Computed values

[r2SCAN] Ba3(O2)4 (space group Pmmm, No. 47): maximum local magnetic moment = 0.54 Bohr magnetons, magnetization = 0.00 T, ferromagnetic stabilization energy relative to the lowest competing magnetic order = -8 meV per magnetic atom
[r2SCAN+U] Sr2Ca3V3O13 (space group P63/m, No. 176): maximum local magnetic moment = 0.88 Bohr magnetons, magnetization = 0.00 T, ferromagnetic stabilization energy relative to the lowest competing magnetic order = -5 meV per magnetic atom